First-principles data

When orthorhombic NbTiMo₄ [Cmm2, #35] is calculated with SevenNet-l3i5 (machine-learned potential), the bulk modulus is 212 GPa. We ran DD-RSH-CAM on CsHSe [P21/m] and found that its theoretical smallest direct gap is 5.145 eV.